First-principles data

At the DD-PBE0 on HSE06 geometries level, a pair made of a substitutional gold dopant and a substitutional indium dopant (AuSi–InSi) in diamond cubic Si in Fd3̄m (charge -1, spin 1/2, about Cs symmetry, nucleus: Au with 3 Si at 2.35 to 2.39 Å and 1 In at 2.74 Å, part of the defect, 2.38 Å from the atom with the most spin) (remark: transition-metal guests' couplings missed their lab check; the orbital term is left out, and may be large) shows an isotropic hyperfine parameter a for ¹⁹⁷Au of -26.8 MHz and a dipolar part T of the ¹⁹⁷Au hyperfine coupling (A∥ = a_iso + 2T) of 17.3 MHz.

According to PBEsol on HSE06 geometries, a substitutional gold impurity at the silicon site (AuSi) in 4H-SiC (4H polytype, charge -2, spin 1/2, on the hexagonal site of Si, about Cs symmetry, nucleus: Au with 4 C at 2.14 to 2.17 Å, part of the defect and with the most spin) (remark: transition-metal guests' couplings missed their lab check; the orbital term is left out, and may be large) has an isotropic hyperfine parameter a for ¹⁹⁷Au of -29.9 MHz and a dipolar part T of the ¹⁹⁷Au hyperfine coupling (A∥ = a_iso + 2T) of 18.9 MHz.

According to r²SCAN on HSE06 geometries, Au on Ga's site in zinc-blende GaP in F-43m (charge +1, spin 3/2, about Td symmetry, nucleus: Au with 4 P at 2.42 Å, part of the defect and with the most spin) (remark: transition-metal guests' couplings missed their lab check; the ground state is unsure; the orbital term is left out, and may be large) has an isotropic hyperfine parameter a for ¹⁹⁷Au of -45.6 MHz and a dipolar part T of the ¹⁹⁷Au hyperfine coupling (A∥ = a_iso + 2T) of 0.00 MHz.